Crystal	Space group	Method	Shear modulus [GPa]	Tensile modulus [GPa]
orthorhombic Pt₄ZnSi₃	Pmn2₁	DFT-PBEsol	75	199